DFT results

CsB2TaO6 (space group Pmn21), Re substituting for Ta, 1 in 4 by SevenNet-0+D3(BJ) (machine-learned potential) → substitution energy E_sub 5.8 eV
YScAlN3 (space group P3m1, no. 156), neutral vacancy on the yttrium sublattice (VY) (site 2 of 2), pure-element reservoirs, 48-atom supercell by DFT (PBEsol) → formation enthalpy 8.1 eV
MnSnSb2O8 (space group Cmmm, no. 65), neutral vacancy on the oxygen sublattice (VO) (next to 1 Mn, 1 Sb and 1 Sn), 24-atom supercell by HSE06 hybrid DFT (remark: not the ground state) → average DOS within approximately ±0.4 eV of the Fermi level 0.028 states/eV per atom, spin polarization ratio near the Fermi energy 70.78 %, net spin magnetic moment per cell 10 Bohr magnetons, largest on-site spin moment 4.337 Bohr magnetons
RaCoN3 (space group C2/m, no. 12), (010) facet, t_film = 8.9 Å by r2SCAN meta-GGA (remark: doubtful) → workfunction 2.5 eV